Calculated properties

Q: What does r2SCAN+rVV10//rev-vdW-DF2 give for the surface reaction CH3OH* → CH2OH* + H* over Ru(10-15) in the presence of 1.8 adsorbed acac groups per nm² (1.69 nm² cell, acac: acetylacetonate) (remark: the same calculation in rev-vdW-DF2 missed its lab check on clean surfaces' barriers; any barrier to entering the layer is left out)?
A: The TS energy vs. gas-phase reactant is -0.81 eV.

Q: What does rev-vdW-DF2 give for an ordered monolayer of the phosphonic acid C12H27O3P (R-PO(OH)2 → RPO3H* + ½ H2, R = dodecyl) on theta-TaN(0001) terminated by Ta (molecules packed at 3.84 per nm², 2 to a cell) (remark: not checked against measurements; the uncoated surface has a lower, rebuilt form; a head's P has sunk onto the metal, so it's no plain phosphonate; a packing with broken molecules is lower, so the layer may not last; a proton has passed between the heads, so the equation gives their average form)?
A: The monolayer formation energy per molecule from the uncoated substrate and the vapor (negative values favorable) is -4.26 eV and the area-normalized reaction energy with respect to the uncoated substrate and the vapor (negative values favorable) is -16.4 eV/nm².

Q: What does DFT-HSE06 give for the N-for-O substitution in amorphous Ga-Zn oxide with 1 Ga to every 2 Zn (averaged over 3 sites with the defect anion coordinated by 2 Ga and 2 Zn, E_F at the CBM, referenced to ½N2 and ½O2) (remark: a learned potential made the glass; not checked against measurements, and a related check on crystals missed)?
A: The E^f (q = -1) is 3.19 eV.

Q: What does r2SCAN on HSE06 geometries give for tantalum at the zirconium position neighboring lanthanum at the zirconium position (Ta(Zr)–La(Zr)) in m-ZrO2 (charge +1, spin 1/2, about C1 symmetry, nucleus: Zr with 7 O at 2.01 to 2.71 Å, 2.71 Å from the atom with the most spin) (remark: a lower, rearranged state exists)?
A: The Voronoi atomic spin population ρ is -0.011 electrons.

Task: estimate the DD-PBE0 on HSE06 geometries result for zirconium at the lanthanum position neighboring silicon at the lanthanum position (Zr(La)–Si(La)) in hexagonal La2O3 in P-3m1, no. 164 (charge +1, spin 1/2, about Cs symmetry, nucleus: Zr with 5 O at 2.04 to 2.45 Å and 1 Si at 3.09 Å, part of the defect and with the most spin) (remark: hardly checked against measurements for such a metal; this charge is never the stable one; much of the isotropic part may be the PAW potential's error; the isotropic part is numerically unsure by about 3 MHz; the orbital term is left out, and may be large; the isotropic part lacks core polarization).
Answer: ⁹¹Zr isotropic hyperfine coupling constant -212 MHz

Q: What does LDA on r2SCAN+rVV10 geometries give for a free-standing (111) film of 6 cation layers cut from monoclinic (P21/c) ZrO2 (bare, doped with 1 La for Zr and 1 interstitial H per 49 Å² cell, dopants in the middle layers) (remark: not checked against measurements)?
A: The E_sol (from H2O and hexagonal La2O3, releasing m-ZrO2) is 0.409 eV per La and the magnitude of the change in the vacuum-level step ΔE_vac due to doping is 0.03 eV.

Task: estimate the r2SCAN+rVV10 result for the reaction SiH4(g) → SiH3* + H* (dissociative adsorption) at the two atoms of one dimer (bare As and bare As) on clean AlAs(001)-c(4×4)β (the dimer is the middle one of its block, 1.28 nm² cell).
Answer: saddle-point distance R(Si···As) of the bond formed in the reaction 2.47 Å, saddle-point distance R(H···As) of the bond formed in the reaction 1.87 Å, TS bond length of the scissile Si-H bond 1.92 Å and lower bound on the magnitude of the TS imaginary frequency 457 cm⁻¹

Q: What does HSE06 (partly with r2SCAN force constants) + T-matrix and Boltzmann transport give for bismuth at the arsenic position (Bi(As)) in zinc-blende InAs in F-43m, no. 216 (1e20 neutral defects per cm³ at 300 K, in the relaxation time approximation) (remark: the same calculation in r2SCAN missed its lab check)?
A: The cut-off frequency below which phonon modes account for 50% of the lattice heat conduction is 0.93 THz and the cutoff phonon mean free path for 50% accumulation of κ_lat is 310 nm.

Q: What does r2SCAN+rVV10 give for the reaction Ga-O + H2 → Ga-H + H-O of one molecule with one Ga-O bond in amorphous Ga2O3 (at one 1.79 Å bond picked for a low transition state, with the attacked Ga bonded to 4 O, and the leaving O to 2 Ga at an angle of 103° to the bond, at the transition state) (remark: a learned potential made the glass; other bonds change too; reducing the cations instead may be far more favourable)?
A: The imaginary wavenumber ν̃‡ with the spectator glass atoms fixed is 445 cm⁻¹, the distance between the attacked Ga and the leaving O is 2.80 Å, the internuclear distance r between the target gallium and the molecule's hydrogen atom that attacks it is 1.88 Å, the r(attacking H···transferred H) is 0.85 Å and the distance d(O–H) between the leaving and transferred atoms is 1.52 Å.

Q: What does LAK on r2SCAN geometries give for an O atom (bonded to 1 In and 2 Ga; 2.33 Å from the defect) at interstitial H (charge -1; as H on metal; nearest metals Ga at 1.7 Å, In at 1.9 Å, In at 2.4 Å, Ga at 2.9 Å and Ga at 3.4 Å) in amorphous InGaO_x (In/Ga = 1/2) (remark: such values missed their lab check; a learned potential made the glass; usually not the lowest form at this charge)?
A: The ¹⁷O quadrupolar coupling constant C_Q is 4.98 MHz.

Q: What does harmonic transition-state theory on RPBE//rev-vdW-DF2 give for the surface reaction HCHO* → CH2* + O* over Mo(110) in the presence of 2.3 adsorbed acac groups per nm² (1.75 nm² cell, acac: acetylacetonate) (remark: the layer has a lower arrangement that the search missed; any barrier to entering the layer is left out)?
A: The log10 of the probability of reaction per impinging gas molecule at 300 °C, provided the layer does not block it is -2.3.

Task: estimate the rev-vdW-DF2 result for the band of the N-C stretch of CH3 bonded to N (mixed with the N-C stretch of CH2 bonded to C and N; the higher in wavenumber of 2 such; one mode per cell) at the reacting site after the step Hf(NEtMe)4 → Hf(NEtMe)3* + NEtMe* on bare (0001) facet of β-phase Si3N4 (cell area 1.5 nm²) (remark: such values missed their lab check in r2SCAN+rVV10; the product may have lower forms).
Answer: vibrational frequency in the harmonic approximation 1006 cm⁻¹

Q: What does DFT-r2SCAN give for N on O's site near the interface of amorphous HfO2 on amorphous InGaZn4O7 (0.8 Å into the amorphous InGaZn4O7 from interface 2, at a site bonded to 1 Hf + 1 In + 2 Zn) (remark: one site in one model; shallow levels aren't counted; includes a wider rearrangement of the stack; a more oxidized form may be more stable)?
A: The stable charge state q at E_F = E_V (amorphous InGaZn4O7) is 5 e and the stable charge state at the CBM of amorphous InGaZn4O7 is -1 e.

Q: What does DFT-r2SCAN give for interstitial O near the interface of SiO2 on 4H-SiC(1-100) (0.1 Å into the amorphous SiO2 from interface 2, bonded to 1 C + 2 Si at charge +2, bonded to 2 Si at charge -2) (remark: one site in one model; a metastable level in HSE06; its rebonding leaves an atom further out short of a bond; its depth differs with its charge; the same calculation in HSE06 missed its lab check)?
A: The -1/-2 CTL referenced to the 4H-SiC VBM is 1.68 eV.

Task: estimate the HSE06 on r2SCAN geometries result for substitutional Cd on the Ga site at the As-core 30° Shockley partial in GaAs in F-43m, no. 216 (Burgers vector 1/6⟨112⟩, line along ⟨110⟩, glide plane (111), core structure: glide set, with its core atoms paired along the line, one defect per 16.0 Å of line) (remark: the same calculation in r2SCAN missed its lab check in Si; includes the potential of a charged line, which depends on the cell).
Answer: binding energy to the dislocation (positive = attractive) at a Fermi level 0.12 eV above the VBM 0.57 eV and binding energy to the dislocation (positive = attractive) at a Fermi level 0.93 eV above the VBM 0.57 eV

Task: estimate the HSE06 on r2SCAN geometries result for Ni_i at the Ga core of the full 60° dislocation in GaP in F-43m, no. 216 (Burgers vector 1/2⟨110⟩, line along ⟨110⟩, glide plane (111), core structure: glide set, with a 5/7 ring and a single period, one defect per 15.4 Å of line) (remark: not checked against measurements).
Answer: ground-state charge of the core-segregated defect with E_F at the middle of the band gap 0.00 e, lowest-formation-energy charge state in the bulk crystal, E_F at midgap 0.00 e, charge transition level ε(0/-1) at the dislocation core, relative to the bulk VBM 1.21 eV and +1/0 charge-state transition energy in the bulk crystal, away from the dislocation, referenced to the bulk valence band edge 0.70 eV

Task: estimate the optB88-vdW//rev-vdW-DF2 result for decomposition of adsorbed SiH3SiHSiH2 to adsorbed SiH3SiH and adsorbed SiH2 on Co/Si-terminated CoSi2(110) (remark: the same calculation in rev-vdW-DF2 missed its lab check; the saddle has no imaginary mode on a rigid slab; the barrier may be too low, as DFT didn't follow the whole path).
Answer: transition-state energy relative to the adsorbed reactant 0.21 eV

Q: What does rev-vdW-DF2//r2SCAN+rVV10 give for the reaction O-H* + SiH2(NEt2)2 → O-SiH2(NEt2)* + HNEt2 (first ligand exchange) on chlorine-treated α-Al2O3(0001) carrying 5.1 terminal Cl/nm² and 5.1 bridging OH/nm² (1.37 nm² surface cell) (remark: r2SCAN+rVV10 missed its lab check on barriers; the path ends above the lowest product, and the step's own rise may be far lower)?
A: The maximum uphill energy along the full pathway through desorption, from any state to any later one is 2.32 eV.

Q: What does r2SCAN+rVV10//rev-vdW-DF2 give for scission of surface-bound Ir(CH2CHCH2)(CO)3 into surface-bound Ir(CO)3 and CH2CHCH2 on Ir(211) predosed with H to 5.5 atoms/nm² (surface cell area 1.82 nm²) (remark: the same calculation in rev-vdW-DF2 missed its lab check on clean surfaces' barriers; an adsorbed state may be short-lived; it may split as it lands; the barrier may be far too high, as the path may not begin at the reactant's lowest pose)?
A: The transition-state energy relative to the adsorbed reactant is 0.36 eV.

Q: What does r2SCAN+rVV10 give for the reaction SiHMe3 → SiMe3* + H* (dissociative adsorption) on Co(0001) surface, no adsorbates or surface termination groups (0.84 nm² surface cell) (remark: this method missed its lab check on barriers; no saddle was found)?
A: The activation barrier from the start of the path is 0.00 eV.

Task: estimate the ωB97M-V/SMD//B3LYP-D4 with no outer waters result for the aqueous species Ir(C6H5N3)(OH)(H2O)4²⁺ (octahedral, singlet, ligand bound by 1 ring N, protonated at ring N; ligand, in any protonation state: benzotriazole).
Answer: WBI(Ir–N_ring) 0.52, WBI of the Ir–O(hydroxide) bond 0.58, minimum iridium–water Wiberg bond index 0.28 and largest Ir–O(water) Wiberg bond index 0.38

Task: estimate the transition-state theory with Eckart tunneling on PW6B95-D3(BJ)//ωB97X-D3(BJ) result for the gas-phase reaction NbH2F3 + H2 → NbH3F2 + HF (remark: the same calculation in ωB97M-V missed its lab check on rates).
Answer: log₁₀ of the rate coefficient in cm³ molecule⁻¹ s⁻¹ at 100 °C in the high-pressure limit -29.4, log₁₀ of the rate coefficient in cm³ molecule⁻¹ s⁻¹ at 200 °C in the high-pressure limit -25.7, log₁₀ of the rate coefficient in cm³ molecule⁻¹ s⁻¹ at 300 °C in the high-pressure limit -23.3 and log₁₀ of the rate coefficient in cm³ molecule⁻¹ s⁻¹ at 400 °C in the high-pressure limit -21.6

Task: estimate the PBEsol ΔSCF on r2SCAN+rVV10 geometries result for an O atom (in C12H27HfO3; bonded to C and Hf) of the adsorbed product of the step O-H* + Hf(OtBu)4 → O-Hf(OtBu)3* + tBuOH on hydroxylated m-HfO2(-111) with terminal and bridging OH coverages of 2.3 and 2.3 nm⁻² (adsorbate coverage of 0.76 per nm²) (remark: not checked against measurements; the product may have lower forms).
Answer: core-level O 1s binding-energy shift (relative to O bonded to C and Hf in gaseous Hf(OtBu)4) -0.04 eV

Q: What does rev-vdW-DF2 give for the band of the O-C stretch of CH2 bonded to C and O (mixed with the bend of OH bonded to Si; the higher in wavenumber of 2 such; one mode per cell) at the reacting site after the step O-HfCl3* + glycol → O-HfCl2(OCH2CH2OH)* + HCl (earlier: HfCl4 binds at O-H and loses Cl as HCl) on Q³ α-cristobalite SiO2(101) surface (4.9 SiOH nm⁻²) (cell area 1.6 nm²) (remark: the product may have lower forms)?
A: The average length of the stretching bonds is 1.422 Å.